Simulation summary

corundum (alumina), nearest-neighbor C(Al)–Zn(Al) pair, charge +1, C1 symmetry
functional: r²SCAN
mean separation of the defect's carbon atom from 3 neighbouring oxygen atoms: 1.296 Å
total spin magnetic moment: 1 μB